## platinum nickel silicide PtNiSi [P3m1], (11-20) surface plane, 7.8 Å thick film
r2SCAN+rVV10 results
vacuum work function: 5.05 eV

## In4GaSb5 [I-4m2], (100) surface, 4.6 Å film
optB88-vdW results
remark: doubtful: it includes the strain energy of another functional's geometry
surface energy per unit area: 0.42 J m-2

## Fe<sub>2</sub>CoNi intermetallic [Pmmm], (110) surface plane, 4.1 Å thick film
DFT (PBEsol) results
net magnetic moment μ: 2.06 Bohr magnetons per atom

## NiCu intermetallic [Pm-3m], (110) surface plane, 6.0 Å thick film
DFT (PBE) results
vacuum work function: 4.96 eV